Computed values

r2SCAN+rVV10 on rev-vdW-DF2 geometries run on bare W(110), ordered monolayer of the carboxylic acid C13H10O2 (R-COOH → RCOO* + ½ H2, R = biphenyl-4-yl), 3.54 molecules per nm², 1 per cell (remark: this kind of calculation missed its lab check; such changes were mostly too negative; a carboxylate has bent over, and binds through its carbon too) finished: overlayer-induced change in work function ΔW = -1.12 eV